Compound; Symmetry; Functional; Volume [Å³/atom]
tetragonal tin monophosphide; -; DFT (r2SCAN); 22.4
LaAuAl4Ge2; R-3m, #166; DFT (r2SCAN); 20.8
molybdenum sulfide selenide; P-6m2, #187; r²SCAN+D4; 19.4
ZnPtTeO6; P42nm, #102; hybrid DFT (HSE06); 10.9
titanium nitride fluoride; Pmmn, #59; rev-vdW-DF2; 11.7
Al2HfO5; P21/c, #14; DFT (r2SCAN); 11.2
Ag2SiP2; I-42d, #122; DFT (r2SCAN); 18.4
vanadium antimonate; C2/c, #15; DFT (r2SCAN); 13.2